## Cd3SeS2 (space group Fdd2, no. 43)
G0W0@r2SCAN (with r2SCAN's spin-orbit coupling added) results
calculated G0W0+SOC direct band gap: 2.05 eV
calculated energy difference between the lowest direct and fundamental quasiparticle gaps (G₀W₀ including spin–orbit coupling): 0.00 eV

## Ag6Au7 (space group R-3m)
r2SCAN results
density ρ: 13.92 g cm⁻³
energy relative to competing phases: 86 meV/atom
cohesive energy E_c: 3.16 eV/atom
electronic DOS g(E_F): 0.25 per eV per atom

## Cu2ZnGeSeS3 (space group Cm, no. 8)
r2SCAN+rVV10 results
E_form: -0.52 eV/atom

## Mg3Al2N4 (space group C2/c, no. 15)
derived from a search for surface states (r2SCAN) results
bulk bandgap retention at the surface with a semilocal functional: 62 %

## Ba3Sr2Ta4O15 (space group P-3m1), (0001) surface
r2SCAN results
valence band maximum below the vacuum level: 5.51 eV

## Cu12(CO4)(PO4)3 (space group P3m1, no. 156)
r2SCAN results
remark: the magnetic order is undecided
highest magnetic moment on any atom: 0.13 μ_B
magnetization: 0.03 T
unsigned degree of spin polarisation at E_F: 74 %

## ZnBe2Se3 (space group Cc, no. 9), start: r²SCAN
G0W0@r2SCAN results
lowest direct QP gap from one-shot GW starting from r2SCAN: 4.41 eV
offset of the smallest direct gap above the band gap in G0W0 starting from r2SCAN: 0.27 eV

## Ti2NbSn (space group Cmcm, no. 63), S_i center
r2SCAN results
binding energy (BE) of one additional S atom: 0.95 eV
V(host + one S atom) − V(host): 18.6 Å³
change in total magnetization of the cell upon insertion of one S atom: 0.00 μ_B

## paraelectric antimony sulphoiodide, (1 0 3)-oriented surface
r2SCAN+rVV10 results
E_surf: 0.26 J m⁻²

## Co5Ir4 (space group I4/mmm, no. 139)
r2SCAN results
crystal elongation from the Wulff construction: 1
particle flatness (Wulff model): 1.02
Wulff area fraction of the main facet family: 69 %
surface energy weighted by Wulff facet area fractions: 2.226 J m⁻²
formation energy E_f of 5 nm NPs: 0.300 eV/atom
sphericity of the equilibrium crystal shape: 0.92

## Sr16Ni15OsO48 (space group Cm, no. 8)
r2SCAN+U results
density ρ: 5.51 g cm⁻³
energy relative to competing phases: 27 meV/atom

## La2W19O57 (space group P-1, no. 2)
r2SCAN results
incompressibility: 235 GPa

## Y3HfN4 (space group Cmmm, no. 65), V_N^{×} center, N-rich chemical potentials
r2SCAN results
formation energy E_f: 4.35 eV

## Ba2ZnSe3 (space group Pnma, no. 62)
HSE06 results
calculated E_g: 2.65 eV

## ErNiCu (space group Imma), (110) surface
the study of adsorption in BEEF-vdW (on RPBE's structures) results
BEEF-vdW uncertainty in the adsorption energy of OH: 0.34 eV
BEEF-vdW ensemble spread of the Cl* binding energy: 0.27 eV
standard deviation of E_ads(Cl) − E_ads(OH) over the BEEF-vdW ensemble: 0.11 eV

## CaHg3Sn (space group Pm-3m)
r2SCAN results
incompressibility: 44 GPa